Computed values

1. Mo4 Te3 (Cccm): r2SCAN+rVV10 ρ 7.89 g cm⁻³, energy relative to competing phases 225 meV/atom, E_coh per atom 4.50 eV/atom, N(EF) 0.56 per eV per atom